Si₂Te₃ (No. 147) by the study of doping limits (r²SCAN+rVV10, against HSE06's band edges) => VBM-referenced Fermi energy at the hole-doping limit -0.06 eV